DFT results

PtNb2Te6 (space group C2/m, monoclinic)
functional: r2SCAN+rVV10
calculated band-gap energy: 0.00 eV